* bare W(110), reaction MoCl5 → MoCl5* (between the inhibitors) at a full inhibitor layer of CF3C2H4SH (bound by CF3C2H4SH → C3H4SF3* + ½ H2; 6.1 per nm²), less one molecule per cell,, 1.48 nm² cell, gas at 10 Pa: transition-state theory on r²SCAN+rVV10 (remark: not checked against measurements; from a constrained structure, not a true saddle; the inhibitors move aside, over an unknown barrier; the reference layer relaxed to a lower form; the top may be a constrained point on the way into the layer; with estimated vibrations) log10 of the frequency factor for reaction of the adsorbed molecule in s⁻¹ at 400 °C 11.8, log k (base 10, k in s⁻¹) for the surface reaction from the adsorbed state at 400 °C 3.0
* clean (100)-oriented TiN surface, reaction [C4H9S]* + ZrCl4 → Cl* + [C4H9S]ZrCl3 at a full inhibitor layer of butanethiol (bound by BuSH → C4H9S* + ½ H2; 5.6 per nm²), surface cell area 1.78 nm², p = 10 Pa: transition-state theory on r²SCAN+rVV10 (remark: not checked against measurements; from a constrained structure, not a true saddle; the reference layer relaxed to a lower form; the top may be a constrained point on the way into the layer; with estimated vibrations) log10 of the frequency factor for reaction of the adsorbed molecule in s⁻¹ at 250 °C 11.2, log k (base 10, k in s⁻¹) for the surface reaction from the adsorbed state at 250 °C -14.1, decadic logarithm of the reaction probability per incident molecule at 250 °C -28.3